Task: estimate the r2SCAN meta-GGA result for Li2BeSiO4 (Pc).
Answer: energy separation between the two highest valence bands 0.00 eV

Q: What does r2SCAN meta-GGA give for RbTl3(SeO4)2 (P-3m1)?
A: The energy separation between the two highest valence bands is 0.43 eV.

Q: What does r2SCAN meta-GGA give for Li4SrP2 (R-3m)?
A: The energy separation between the two highest valence bands is 0.00 eV.

Task: estimate the r2SCAN+rVV10 result for Na3Ba3As2P (P-62m, #189).
Answer: energy separation between the two highest valence bands 0.31 eV

Task: estimate the r2SCAN meta-GGA result for kesterite-type Ag2ZnGeSe4.
Answer: energy separation between the two highest valence bands 0.15 eV

Task: estimate the r2SCAN meta-GGA result for KSnO(PO4) (Pna21).
Answer: energy separation between the two highest valence bands 0.00 eV

Q: What does r2SCAN+rVV10 give for Rb2As3 (Fmmm, #69)?
A: The energy separation between the two highest valence bands is 0.74 eV.

Task: estimate the r2SCAN+rVV10 result for Fr2YAgCl6 (Fm-3m, #225).
Answer: energy separation between the two highest valence bands 0.00 eV